Computed values

Q: What does rev-vdW-DF2 give for SnBiSe3 (space group R-3) (+0.8% biaxial strain in the (0001) plane)?
A: The volume is 29.6 Å³ per atom.

Q: What does r2SCAN give for LaAg₂O₄ (space group I4₁/a) (-0.75% biaxial strain in the (001) plane)?
A: The volume is 13.6 Å³ per atom.

Task: estimate the r2SCAN result for Pb₄GeS₂Se₃ (space group R3̄m) (-0.5% biaxial strain in the (11-20) plane).
Answer: volume 26.7 Å³ per atom

Task: estimate the PET-MAD-S 1.6 (machine-learned potential) result for TlAlPo₂ (space group I4/mcm) (+1.5% biaxial strain in the (001) plane).
Answer: volume 35.5 Å³ per atom

Task: estimate the PBEsol result for ZnTl₃AsSe₄ (space group P1).
Answer: volume 27.9 Å³ per atom

Task: estimate the PET-OMat-S (machine-learned potential) result for Ti₄TaCrC₄ (space group P3m1).
Answer: volume 12.1 Å³ per atom

Task: estimate the r2SCAN result for AgInSiSe₄ (space group I4̄).
Answer: volume 26.0 Å³ per atom

Q: What does PET-OMat-S (machine-learned potential) give for LaPd3Ge (space group Imma)?
A: The volume is 20.5 Å³ per atom.

Q: What does PBEsol give for Rh₅Al₃ (space group Cmmm)?
A: The volume is 13.4 Å³ per atom.

Task: estimate the PBEsol result for CsKTi₂O₁₂I₂ (space group C2) (+1.6% biaxial strain in the (001) plane).
Answer: volume 16.7 Å³ per atom

Q: What does PET-OMat-S (machine-learned potential) give for RbCrSe₂ (space group C2/c) (remark: doubtful: it relaxed to a cell whose proportions differ from the given one's by over 8%)?
A: The volume is 30.6 Å³ per atom.

Task: estimate the r²SCAN+D3(BJ) result for Hf₄SnS₉Se (space group P3m1) (at 6 GPa).
Answer: volume 20.1 Å³ per atom